Computed values

When a sheet of SnPt2S2Te3Se (+2.4% uniaxial strain along a shortest lattice vector) is calculated with r²SCAN (remark: doubtful), the electron affinity is 4.18 eV.
When a freestanding sheet of HfSSe is calculated with WC+SOC, the electron affinity is 5.22 eV.